* AgCuO in Cmme: r2SCAN net spin moment 0.00 Bohr magnetons per atom
* Be2SiON2 in Cmc21: HSE06 computed minimum direct energy gap 7.68 eV
* orthorhombic BaCuGaP2 in Imma: HSE06 computed Eg 0.40 eV
* cubic CaCu3O4 in Pm-3n: r2SCAN largest atom-resolved magnetic moment 0.52 Bohr magnetons, magnetic polarization J 0.00 T, energy change from FM to the most stable non-FM ordering -52 meV per magnetic atom